BaBePH in P3m1, trigonal, (11-20) face, 17.9 Å film by PBEsol+D3(BJ) -> ionization potential 3.72 eV